{"formula": "clean Cu(111) surface", "case": "inhibitor layer of tris(dimethylamino)(methyl)silane (bound by SiMe(NMe2)3 → SiC7H20N3* + ½ H2), 1.48 nm² cell", "xc": "rev-vdW-DF2//r2SCAN+rVV10", "remark": "r2SCAN+rVV10 missed its lab check on layers' densities and losses; the full layer is unfavourable at 200 °C and 100 Pa; this layer may not form", "reaction energy per newly adsorbed molecule as the surface density rises from 1.3 to 2 molecules/nm² [eV]": 0.10, "reaction energy per newly adsorbed molecule as the surface density rises from 2 to 2.7 molecules/nm² [eV]": 0.63}
{"formula": "amorphous HfO2 film surface with an areal OH density of 6.7/nm²", "case": "inhibitor layer of 1,2,4-triazole (bound by triazole + OH* → C2H2N3* + H2O), 1.19 nm² cell", "xc": "r2SCAN+rVV10", "remark": "this method missed its lab check on layers' densities and losses; one patch of a glass that a learned potential made", "reaction energy per newly adsorbed molecule as the surface density rises from 0 to 0.8 molecules/nm² [eV]": -0.46, "reaction energy per newly adsorbed molecule as the surface density rises from 0.8 to 1.7 molecules/nm² [eV]": -0.61, "reaction energy per newly adsorbed molecule as the surface density rises from 1.7 to 2.5 molecules/nm² [eV]": -0.12, "reaction energy per newly adsorbed molecule as the surface density rises from 2.5 to 3.3 molecules/nm² [eV]": -0.45, "reaction energy per newly adsorbed molecule as the surface density rises from 3.3 to 4.2 molecules/nm² [eV]": -0.12, "reaction energy per newly adsorbed molecule as the surface density rises from 4.2 to 5 molecules/nm² [eV]": 0.76}